DFT results

Q: What does DFT-HSE06 give for orthorhombic Al3As2P (Imm2, orthorhombic) (+1.5% biaxial strain in the (001) plane)?
A: The computed E_gap is 2.00 eV.